Computed values

Zr$_{2}$IrPtSi$_{2}$ (space group #31) was studied in MS0, where its near-Fermi-level density of states (DOS, window half-width ≈ 0.4 eV) equals 0.458 states/eV per atom.
The point defect $\mathrm{Br_{S}}$ (site 2 of 3) in SnPt$_{4}$S$_{3}$Se$_{7}$ (space group #156) (1-in-12 replacement) was studied in rVV10, where its near-Fermi-level density of states (DOS, window half-width ≈ 0.4 eV) equals 0.275 states/eV per atom.
Within r2SCAN+D3(BJ)-ATM, PdCuZn$_{2}$ (space group #123) is found to have a near-Fermi-level density of states (DOS, window half-width ≈ 0.4 eV) of 0.309 states/eV per atom.
Within HSE06, La substituting for W (12-fold site) in W (space group Pm-3n) (3.12% La) is found to have a near-Fermi-level density of states (DOS, window half-width ≈ 0.4 eV) of 0.432 states/eV per atom.
The point defect $\mathrm{C_{i}}^{×}$ in Si$_{3}$C$_{2}$Ge (space group #31) (24-site supercell) was studied in PBEsol, where its near-Fermi-level density of states (DOS, window half-width ≈ 0.4 eV) equals 0.158 states/eV per atom.
Within HSE12s, Mn$_{4}$PAs$_{3}$ (space group #6) is found to have a near-Fermi-level density of states (DOS, window half-width ≈ 0.4 eV) of 0.364 states/eV per atom, a degree of spin polarisation around E$_{F}$ of -11.83 % and a maximum site-projected spin moment of 3.703 Bohr magnetons.
The point defect $\mathrm{V_{Ta}}^{×}$ in Hf$_{3}$TaN$_{4}$ (space group #25) (32-site supercell) was studied in HSE06, where its near-Fermi-level density of states (DOS, window half-width ≈ 0.4 eV) equals 0.220 states/eV per atom.
Within r2SCAN, the point defect $\mathrm{In_{Mg}}$ in MgLaCuGa (space group #216) (1-in-8 replacement) is found to have a near-Fermi-level density of states (DOS, window half-width ≈ 0.4 eV) of 0.411 states/eV per atom.
Within HISS, the point defect $\mathrm{Vac_{V}}^{×}$ (site 5 of 5) in V$_{14}$MoIr (space group #123) (32-site supercell) is found to have a near-Fermi-level density of states (DOS, window half-width ≈ 0.4 eV) of 0.889 states/eV per atom.
The point defect $\mathrm{Pb_{Ge}}$ (site 1 of 2) in Ge$_{3}$Te$_{4}$ (space group #166) (1-in-12 replacement) was studied in r2SCAN+rVV10+SOC, where its near-Fermi-level density of states (DOS, window half-width ≈ 0.4 eV) equals 0.498 states/eV per atom.
MgCdHg$_{2}$Te$_{4}$ (space group #99) was studied in PBEsol, where its near-Fermi-level density of states (DOS, window half-width ≈ 0.4 eV) equals 0.446 states/eV per atom.
Within PBEsol, Zr$_{4}$Os (space group #2) is found to have a near-Fermi-level density of states (DOS, window half-width ≈ 0.4 eV) of 1.060 states/eV per atom, an arithmetic mean of the Voigt and Reuss shear moduli of 53.92 GPa, an aggregate Young's modulus Y (VRH) of 140.9 GPa, a Voigt-Reuss-Hill Poisson ratio ν$_{VRH}$ of 0.307, a speed of sound (longitudinal, polycrystalline) of 4.585 km/s and a transverse sound velocity v$_{t}$ of the polycrystalline aggregate of 2.421 km/s.
Within PBEsol, the point defect $\mathrm{V_{Ta}}^{×}$ (site 2 of 3) in Ta$_{3}$Mo (space group #139) (32-site supercell) is found to have a near-Fermi-level density of states (DOS, window half-width ≈ 0.4 eV) of 1.076 states/eV per atom.
Rh$_{2}$B (space group #62) was studied in HISS+SOC, where its near-Fermi-level density of states (DOS, window half-width ≈ 0.4 eV) equals 0.467 states/eV per atom.
Within PBEsol, the point defect $\mathrm{Be_{Pd}}$ (next to 2 Pd and 8 Ti) in Ti$_{3}$Pd$_{5}$ (space group #123) (Be doping level: 20%) is found to have a near-Fermi-level density of states (DOS, window half-width ≈ 0.4 eV) of 0.555 states/eV per atom.
A neutral Se vacancy (site 2 of 2) in Sc5Se4S (space group Immm) (30-atom cell) was studied in HSE06, where its near-Fermi-level density of states (DOS, window half-width ≈ 0.4 eV) equals 0.490 states/eV per atom.